Calculated properties

According to r²SCAN, Sc2MoO6 in P42/mnm has a bulk modulus of 196 GPa.
According to r²SCAN, α-Ga4GeO8 has a net magnetic moment of 0.0 μB per atom.
At the r²SCAN level, perovskite FeSrO3 shows a shear modulus of 105 GPa and a Young's modulus of 256 GPa.
According to r²SCAN, Ba2OI2 in Ibam has a shear modulus of 10 GPa and a Young's modulus of 26 GPa.